DFT results

ordered In0.5Ga0.25Al0.25As (Pmm2), neutral In-on-Al antisite defect, 32-atom cell, from the pure elements; PET-OMat-S (machine-learned potential); formation energy E_f: 0.48 eV
AlPSe4 (C2), neutral Se-on-P antisite defect, 36-atom cell, from the pure elements; r²SCAN+D3(BJ); formation energy E_f: 2.39 eV
L10 PdZn (P4/mmm), neutral H interstitial defect, 32-atom cell, Zn-rich; PET-MAD-S 1.6 (machine-learned potential); formation energy E_f: 0.83 eV
Li2PtH4 (I4/mmm), neutral H vacancy, 28-atom cell, from the pure elements; DFT-r2SCAN; formation energy E_f: 1.47 eV
HfN3Zr2 (I4/mmm), neutral H interstitial defect, 30-atom cell, from the pure elements; rev-vdW-DF2 (remark: doubtful: it includes the strain energy of another functional's geometry); formation energy E_f: 1.41 eV
SnPbSi6 (R3m), neutral Pb vacancy, 32-atom cell, from the pure elements; DFT (LDA) (remark: doubtful: it includes the strain energy of another functional's geometry); formation energy E_f: 2.62 eV
BiSb3Se2Te4 (P1), neutral Te vacancy defect (site 1 of 4), 30-atom cell, from the pure elements; r²SCAN+rVV10 (remark: doubtful: it includes the strain energy of another functional's geometry); formation energy E_f: 1.43 eV
O2Zr (Pca21), neutral Zr vacancy defect, 24-atom cell, O-rich; DFT-PBEsol (remark: doubtful); formation energy E_f: 5.70 eV
fcc Al, neutral lattice vacancy, 36-atom cell, from the pure elements; MACE-MPA-0 (machine-learned potential); formation energy E_f: 0.68 eV [experiment: Al (fcc, Fm-3m): vacancy formation energy = 0.68 eV (muon trapping)]
O3RuSr (Cmcm), neutral Ru vacancy defect, 30-atom cell, from the pure elements; DFT (LDA); formation energy E_f: 3.14 eV
CdS3Zn2 (R3), neutral Cd vacancy defect (site 2 of 2), 24-atom cell, from the pure elements; DFT (LDA) (remark: doubtful: it includes the strain energy of another functional's geometry); formation energy E_f: 4.32 eV
RuIr (P-6m2), neutral Ru-on-Ir antisite, 36-atom cell, Ir-rich; SevenNet-l3i5 (machine-learned potential); formation energy E_f: 0.01 eV